Computed values

Task: estimate the PBE result for Nb₄As₃P (#5).
Answer: formation energy -0.77 eV atom⁻¹

Task: estimate the r²SCAN result for AlGaIn₂S₆ (#146).
Answer: formation energy -0.81 eV atom⁻¹